1. FrK₂VO₄ (I4̄2m): r²SCAN+U formation enthalpy -2.27 eV atom⁻¹
2. C₆H₉ClN₂ (P1̄): r²SCAN+rVV10 formation enthalpy -0.10 eV atom⁻¹